| crystal | symmetry | method | mean As-site bond distance (CN = 3) [Å] |
|---|---|---|---|
| As | No. 12 | r2SCAN+D3(BJ) | 2.512 |
| FrK2AgAu2As2 | No. 12 | r²SCAN | 2.525 |